DFT results

| Formula | Space group | Functional | Result |
|---|---|---|---|
| HfZr2S2Te3Se | P1 | rVV10 | volume 27.9 Å³ per atom |
| TiOI2 | R3m | rev-vdW-DF2 | bulk modulus 46 GPa |